## bare Mo(110), one impact of a neutral 25 eV Xe atom, incident along the normal, on a line that passes 0.87 Å from Mo at the top and 0.84 Å from Mo 2.1 Å below the top, slab at 0 K
r²SCAN molecular dynamics results
remark: one trajectory, not a mean
exit energy of the reflected Xe: 1.88 eV
reflected Xe energy as a percentage of its incident energy: 7.5 %
off-normal exit angle of the reflected Xe projectile: 13 deg
angular deflection of the scattered xenon from its initial direction: 167 deg